Calculated properties

Crystal  System  Functional  Remark  Result
Pca2_1 ZrO$_2$ (011) slab in vacuum (8 cation layers)  in-plane lattice biaxially strained by -1.5%, c is the polar axis, negative face decorated with H⁺ and positive face with OH⁻, each at 1 per 37 Å²  r²SCAN+rVV10  not checked against measurements  mean metal–ligand bond distance ⟨d⟩ in metal layer 7 numbered from the positive polar face 2.145 Å; mean metal–ligand bond distance ⟨d⟩ in metal layer 8 numbered from the positive polar face 2.090 Å
vacuum-separated Hf$_{0.5}$Zr$_{0.5}$O$_2$ (001) slab containing 8 cation layers and constructed from the monoclinic structure (space group P21/c)  Hf/Zr alternating plane by plane, after adsorption of 2 H$_2$O per side per 27 Å² cell  r²SCAN+rVV10  not checked against measurements; sensitive to the arrangement of H  average bond length d$_{avg}$ in cation layer 7 counted from the side where the vacuum level is higher 2.132 Å; average bond length d$_{avg}$ in cation layer 8 counted from the side where the vacuum level is higher 2.139 Å